Calculated properties

When Cs₂RuO₄Cl₂ (R3m) is calculated with DFT-r2SCAN, the ρ is 3.08 g/cm^3, the E_compound − E_competing phases is 55 meV atom⁻¹ and the E_coh per atom is 3.75 eV/atom.